Simulation summary

## La3Pd4Zn4 [Immm]
OFR2 results
DOS near E_F (about ±0.4 eV): 0.539 states/eV per atom

## InGa2NAs2 [P3m1]
PBEsol+D3(BJ) results
remark: doubtful: it includes the strain energy of another functional's geometry
heat of formation: 0.05 eV atom⁻¹

## TiMoFe2As4 [Pm], on the lattice of CrMoFe2As4
PBEsol+DMFT results
largest lasting magnetic moment of any d shell in the paramagnetic regime: 1.526 μB
maximum short-time (τ = 0) d-shell moment: 2.190 μB
quasiparticle mass renormalization: 2.458

## MoW3S8 [Imm2], -1% uniaxial strain along [100]
r2SCAN+D3(BJ) results
orientationally averaged effective hole mass (harmonic average): 0.684 m₀
total energy per atom referenced to zero strain: 1.426 meV/atom
uniaxial normal stress (compression negative): -2.467 GPa

## MgCdY6Zn4 [P4/mmm]
DFT (LDA) results
DOS near E_F (about ±0.4 eV): 0.898 states/eV per atom

## Sc4MoIr3 [I4/mmm]
DFT (r2SCAN) results
remark: doubtful
cell volume per atom: 17.0 Å3/atom

## ScIn3S6 [R32], R32-type order, 50% pairs of dissimilar atoms
PET-MAD-S 1.6 (machine-learned potential) results
incompressibility: 81 GPa

## Sn3S4Te2 [P3m1], -1% (0001) biaxial strain
r2SCAN+D3(BJ) results
DOS near E_F (about ±0.2 eV): 0.240 states/eV per atom
total energy per atom referenced to zero strain: 1.843 meV/atom
mean in-plane stress (negative in compression): -1.147 GPa

## Zr8Co2N [C2/m], +2.4% strain along the [010] axis, no transverse cell relaxation
DFT-PBEsol results
total energy per atom referenced to zero strain: 6.747 meV/atom
uniaxial normal stress (compression negative): 4.999 GPa

## ZrTi2V6 [C2/m], at 5 GPa
DFT-PBEsol results
a-axis lattice constant: 9.239 Å
length of lattice vector b: 4.314 Å
c-axis length: 6.628 Å
crystal density: 6.412 g/cc
mean NN distance: 2.511 Å
min. Ti–1NN distance: 2.527 Å

## RbBaP [F-43m]
DFT (LDA) results
electron band mass: 0.25 m₀

## Fe7Al2 [P-3m1]
DFT-PBEsol results
DOS near E_F (about ±0.2 eV): 0.864 states/eV per atom
spin polarization near the Fermi level: -19.90 %
maximum atom-resolved spin moment: 2.267 μB
magnetocrystalline anisotropy energy E_MCA (positive favors an easy axis): 0.012 meV/atom
volumetric magnetocrystalline anisotropy K_mc (positive for easy axis, negative for easy plane): 0.163 MJ/m³
orbital part of the moment on the most strongly magnetic element: 0.050 μB

## antiperovskite Ba3SnO [Pm-3m], -3% biaxial strain in the (001) plane
DFT (r2SCAN) results
total energy per atom referenced to zero strain: 17.02 meV/atom
mean in-plane stress (negative in compression): -2.972 GPa

## Au6BBi2 [Fm-3m], in the Pd6BBi2 lattice
TM results
theoretical band gap: 0.00 eV

## C16H24Cl4CuN2 [C2]
DFT (r2SCAN) results
remark: doubtful
orientationally averaged effective hole mass (harmonic average): 8.839 m₀

## RbGaHf2O6 [P4/mmm], under 2.5 GPa pressure
DFT (r2SCAN) results
cell volume per atom: 14.2 Å3/atom

## Rb3ReO4 [Imm2], +1.2% [001] uniaxial strain
DFT-PBEsol results
longest Re–X distance (X = first-shell neighbor): 1.820 Å
⟨ε_⊥⟩: -0.179 %

## AgInSb [I4mm]
hybrid DFT (HSE06) results
DOS near E_F (about ±0.2 eV): 0.367 states/eV per atom
Fermi velocity averaged over the Fermi surface: 10.17 10⁵ m/s

## Sr2C3 [Pnnm]
DFT (r2SCAN) results
cell volume per atom: 20.2 Å3/atom

## Sc2Bi2Sb2Te9 [Cm], under 1 GPa pressure
r2SCAN+D3(BJ) results
longest Sc–X distance (X = first-shell neighbor): 3.005 Å
relative volume change: -3.159 %

## Pt5Zn3 [Cmmm]
hybrid DFT (HSE06) results
remark: doubtful: it includes the strain energy of another functional's geometry
heat of formation: -0.57 eV atom⁻¹

## La2NiAlO6 [R-3]
PBEsol+SOC results
DOS near E_F (about ±0.2 eV): 0.298 states/eV per atom
maximum atom-resolved spin moment: 0.762 μB
maximum absolute m_orb over all atomic sites: 0.060 μB

## HfTaNb4B8 [C2/m], +0.75% biaxial strain in the (001) plane
DFT-PBEsol results
DOS near E_F (about ±0.4 eV): 0.251 states/eV per atom
total energy per atom referenced to zero strain: 2.412 meV/atom
mean in-plane stress (negative in compression): 5.013 GPa

## CrCo2B4 [Immm]
HISS results
theoretical band gap: 0.00 eV

## BaSrZr2O6 [Pmm2]
SevenNet-l3i5+D3(BJ) (machine-learned potential) results
cell volume per atom: 14.9 Å3/atom

## La2NiTiO6 [R-3]
DFT-PBEsol results
remark: not the ground state
magnetization M: 0.20 μB/atom

## In4Ge4Te3S [Pm]
r2SCAN+D3(BJ) results
cell volume per atom: 29.8 Å3/atom

## Cd2Mg3S3Se2 [Imm2]
DFT-PBEsol results
heat of formation: -1.04 eV atom⁻¹

## U4B3C5 [Pmm2], +2.4% [100] uniaxial strain
DFT (r2SCAN) results
longest C–X distance (X = first-shell neighbor): 1.576 Å
⟨ε_⊥⟩: -0.572 %

## Hf2InTe4 [P2/m], +3% uniaxial strain along [010], other dimensions held
DFT-PBEsol results
DOS near E_F (about ±0.2 eV): 0.415 states/eV per atom
total energy per atom referenced to zero strain: 4.997 meV/atom
uniaxial normal stress (compression negative): 1.712 GPa

## ScHOSe [P21/m]
hybrid DFT (HSE06) results
electron band mass: 1.10 m₀

## MgHg3S2TeSe [Pm]
DFT-PBEsol results
heat of formation: -0.39 eV atom⁻¹